DFT results

With HSE06 ΔSCF on r²SCAN+rVV10 geometries, we obtain for a C atom (bonded to N and 3 C) of intact adsorbed Ta(NtBu)(NMe2)3 on hydroxylated (0001) surface of α-Al2O3 with a bridging OH density of 15.3 nm⁻² (at a coverage of 0.73/nm²) (remark: not checked against measurements) a core-level C 1s binding-energy shift (relative to C bonded to N and 3 C in gaseous Ta(NtBu)(NMe2)3) of -0.95 eV.

Calculations on a C atom (in a molecule with no bond to the surface; bonded to 3 H and N; one of 6 alike) of intact adsorbed HfCp(NMe2)3 on (0001) surface of ruthenium with every fcc hollow occupied by one hydrogen atom (at a coverage of 0.99/nm²) with r²SCAN ΔSCF on r²SCAN+rVV10 geometries (remark: not checked against measurements; at best metastable, as a reacted form is lower) yield a ΔBE(C 1s) vs. C bonded to 3 H and N in HfCp(NMe2)3(g) (adsorbate-free surface work function added) of -0.90 eV, an initial-state part of the C 1s shift (relative to C bonded to 3 H and N in gaseous HfCp(NMe2)3, after adding the adsorbate-free surface's work function) of 0.63 eV and a final-state (screening) part of the C 1s shift (relative to C bonded to 3 H and N in gaseous HfCp(NMe2)3, after adding the adsorbate-free surface's work function) of -1.53 eV.

With PBEsol ΔSCF on r²SCAN+rVV10 geometries, we obtain for a C atom (in C5H7O2; bonded to O and 2 C; one of 2 alike) of reacted acetylacetone (enol) (split into C5H7O2 (on Hf) and H (on O)) on bare monoclinic HfO2(001) (coverage 0.95 per nm²) (remark: not checked against measurements; the surface is metastable, as it has a lower form; other products may be lower; less sure, as electrons probably drifted into a level that the hole pulls down) a ΔEB C 1s vs. gas-phase Hacac C bonded to O and 2 C (C–O 1.25 Å, C–C 1.43–1.50 Å) of 0.19 eV.

Calculations on a C atom (bonded to H and 2 C; one of 3 alike) of intact adsorbed Sc(MeCp)3 on SiO2(101) (α-cristobalite, single SiOH: 4.9 nm⁻²) (at a coverage of 0.61/nm²) with PBEsol ΔSCF on r²SCAN+rVV10 geometries (remark: not checked against measurements; partly dissociated, with a bond stretched by over 18%) yield a core-level C 1s binding-energy shift (relative to C bonded to H, 2 C and Sc in gaseous Sc(MeCp)3, a mean over 3 such atoms) of -0.94 eV.

Calculations on a C atom (bonded to 3 H and Si; one of 6 alike) of intact adsorbed SiMe3(NHSiMe3) on bare monoclinic-phase ZrO2 (-111) substrate (at a coverage of 0.75/nm²) with r²SCAN ΔSCF on r²SCAN+rVV10 geometries (remark: not checked against measurements; at best metastable, as a reacted form is lower) yield a core-level C 1s binding-energy shift (relative to C bonded to 3 H and Si in gaseous SiMe3(NHSiMe3)) of 0.01 eV.

Calculations on a C atom (bonded to H and 2 C; one of 5 alike) of intact adsorbed aniline on amorphous Si3N4 (F: 4.3 nm⁻², NH: 4.3 nm⁻²) (at a coverage of 0.86/nm²) with r²SCAN ΔSCF on r²SCAN+rVV10 geometries (remark: not checked against measurements; one small patch, and a learned potential made the glass; the surface is metastable, as it has a lower form) yield a carbon 1s core-level binding-energy shift relative to C bonded to H and 2 C in gaseous aniline, a mean over 5 such atoms of 0.04 eV, an initial-state part of the C 1s shift (relative to C bonded to H and 2 C in gaseous aniline, a mean over 5 such atoms) of 1.10 eV and a final-state (screening) part of the C 1s shift (relative to C bonded to H and 2 C in gaseous aniline, a mean over 5 such atoms) of -1.06 eV.

With HSE06 ΔSCF on r²SCAN geometries, we obtain for F on C's site next to Ga on Si's site in 4H-SiC (P63mc) (4H polytype, charge +2, on the Si site with 4 C at 1.89 to 1.90 Å and the C site with 4 Si at 1.89 Å, atom: C with 3 Si at 1.85 to 1.88 Å and 1 Ga at 1.93 Å, 1.9 Å from the defect) (remark: such values missed their lab check) a C 1s BE shift referenced to the same crystallographic site in the pristine host of 0.44 eV and a C 1s XPS chemical shift vs. the mean of all carbon sites in the defect-free crystal of 0.46 eV.